DFT results

r²SCAN+U+rVV10 gives Li2MnAuF8 (space group P-1, no. 2) a density of 5.01 g/cm³ and an energy above competing phases of 41 meV/atom.

PBE predicts that Cs4Na2Se3 (space group C2/m, no. 12) has a density of 3.45 g/cm³, an energy above competing phases of 102 meV/atom and a cohesive energy of 2.43 eV/atom.

r²SCAN+rVV10 gives AsSeBr (space group P3m1, no. 156) a density of 5.03 g/cm³, an energy above competing phases of 16 meV/atom and a cohesive energy of 2.70 eV/atom.

PBE gives Ba3(BO3)As (space group P63/mmc) a density of 4.84 g/cm³, an energy above competing phases of -32 meV/atom and a cohesive energy of 5.33 eV/atom.

r²SCAN predicts that suredaite (PbSnS3) has a density of 5.75 g/cm³ and a cohesive energy of 3.56 eV/atom. As measured, it has a density of 6.01 g/cm³ (orthorhombic, calculated from X-ray cell).

PBE gives Cs6BiSb (space group P-6, no. 174) a density of 3.40 g/cm³, an energy above competing phases of 9 meV/atom, a cohesive energy of 1.54 eV/atom and a states at Fermi level of 0.26 per eV per atom.

r²SCAN predicts that GeSiH2 (space group P3m1, no. 156) has a density of 2.39 g/cm³ and a cohesive energy of 3.24 eV/atom.

PBE gives Ta2N3 (space group Pnma, no. 62) a density of 10.64 g/cm³, an energy above competing phases of 279 meV/atom, a cohesive energy of 7.21 eV/atom and a states at Fermi level of 0.16 per eV per atom.

r²SCAN gives Ba2VO3F3 (space group Cm) a density of 5.31 g/cm³, an energy above competing phases of 30 meV/atom and a cohesive energy of 5.70 eV/atom.

r²SCAN+D4 predicts that Ti2Zn (space group R3m, no. 160) has a density of 5.43 g/cm³, an energy above competing phases of 170 meV/atom and a states at Fermi level of 0.72 per eV per atom.

r²SCAN predicts that SrYb4Si5O17 (space group P21/m) has a density of 5.70 g/cm³, an energy above competing phases of 1 meV/atom and a cohesive energy of 6.31 eV/atom.

PBE predicts that Sn2SiO6 (space group P42/mnm) has a density of 6.11 g/cm³, an energy above competing phases of 137 meV/atom and a cohesive energy of 5.16 eV/atom.